Task: estimate the RPBE-D3//r²SCAN+rVV10 result for CH2F2 adsorbed on bare Ge(100), with buckled dimers (p(2×2)) (coverage 0.78 per nm², intact) (remark: the same calculation in r2SCAN+rVV10 missed its lab check).
Answer: adsorption energy (negative if bound) -0.15 eV

Q: What does r²SCAN+rVV10 give for Sc-doped wurtzite GaN with Sc on 50% of cation sites (fully relaxed, single Ga24Sc24N48 SQS)?
A: The mean Born effective charge of Ga (perpendicular to c) is 2.77 e, the mean Born effective charge of Ga (along c) is 2.86 e, the mean Born effective charge of Sc (perpendicular to c) is 3.06 e, the mean Born effective charge of Sc (along c) is 3.33 e, the mean Born effective charge of N (perpendicular to c) is -2.91 e and the mean Born effective charge of N (along c) is -3.09 e.

Task: estimate the rev-vdW-DF2//r²SCAN+rVV10 result for tricarbonyl(2,3-dimethylbutadiene)ruthenium adsorbed on a full inhibitor layer of acetic acid (bound by AcOH → C2H3O2* + ½ H2; 7.6 per nm²), less one molecule per cell, on clean Ru(0001) (cell footprint 1.57 nm²) (remark: not checked against measurements).
Answer: molecular adsorption energy (negative if bound) -0.37 eV

Task: estimate the HSE06 on r²SCAN+rVV10 geometries result for HfO2 (polar orthorhombic Pca2₁) doped with Sr on 3.12% of the cation sublattice and charge-balanced by vacancies on 1.56% of O sites ((001) epitaxial film, 0% biaxial strain, alloy modeled by one Hf31SrO63 SQS, polarization reversal of 32 formula units along the lowest path found without constraints).
Answer: calculated band gap (at the transition state) 5.34 eV

Task: estimate the PBEsol result for wurtzite-type AlN with calcium substituted on 16.7% and zirconium on 16.7% of the cation sites ((0001) growth plane, -2% biaxial strain, disorder represented by a single quasi-random Al32Ca8Zr8N48 supercell) (remark: the same calculation in r2SCAN+rVV10 missed its lab check).
Answer: electromechanical coupling kt² 6.8 %

Q: What does optB88-vdW//rev-vdW-DF2 give for the elementary step AlHCl* → AlCl* + H* on the Al-terminated (110) surface of γ-TiAl (remark: the same calculation in rev-vdW-DF2 missed its lab check; no saddle was found on the path)?
A: The energy of the proposed path's top above the adsorbed reactant is 0.10 eV.

Q: What does rev-vdW-DF2 give for breakdown of Rh(CO)4* into Rh(CO)3* and CO* on an Rh(111) surface carrying a preadsorbed O layer of 4.0 atoms per nm² (1.01 nm² of surface per periodic cell) (remark: this method missed its lab check on clean surfaces' barriers; a ligand is bound by another atom than usual; the layer rearranges into a higher form than its reference, and a lower one may exist; the search may have missed a lower arrangement of the layer)?
A: The activation barrier from the adsorbed reactant is 0.15 eV.

Task: estimate the HSE06 at r²SCAN's lattice result for C on Al's site next to Mg on Al's site in α-Al2O3 (R-3c) (charge 0, C1 symmetry, local vibrational mode: the 2nd highest of 3) (remark: its lab check passed, but had no case like this).
Answer: harmonic wavenumber 1405 cm-1

Q: What does PBE0-D3(BJ) give for gaseous ReI5?
A: The shortest Re-I distance (centre to ligand) is 2.561 Å, the longest Re-I distance (centre to ligand) is 2.653 Å, the intrinsic atomic orbital charge on the central Re is 0.67 e and the Bader charge on the central Re is 1.03 e.

Task: estimate the HSE06 (partly with r²SCAN force constants) + T-matrix and Boltzmann transport result for Sn_Si in beta-trisilicon tetranitride (P6_3/m) (charge state -2, off-site Sn (interstitial–vacancy-like), free-carrier scattering neglected, defect concentration 1×10²⁰ cm⁻³, directionally averaged) (remark: the same calculation in r2SCAN missed its lab check on dopants that give free carriers; the defect's scattering is probably a little low; this method makes the pure crystal's conductivity far too high).
Answer: lattice thermal conductivity at 200 K 82.6 W/(m K), lattice thermal conductivity at 400 K 52.4 W/(m K) and lattice thermal conductivity at 600 K 40.1 W/(m K)

Task: estimate the HSE06 on r²SCAN+rVV10 geometries result for wurtzite Al0.75Sc0.25N with Zr on 6.25% of the cation sites and compensating vacancies on 2.08% of the cation sites ((0001) film at +3% biaxial strain, one quasi-random Al32Sc12Zr3N48 cell) (remark: this method missed its lab check).
Answer: calculated band gap (counting any defect levels) 3.53 eV

Q: What does DD-PBE0 on HSE06 geometries give for N_O in zinc monoxide (ZnO) (q = +1, S = 1, approximate C1 symmetry) (remark: this charge is never the stable one)?
A: The net spin on all the N atoms is 1.41 electrons, the net spin on all the O atoms is 0.41 electrons and the net spin on all the Zn atoms is 0.18 electrons.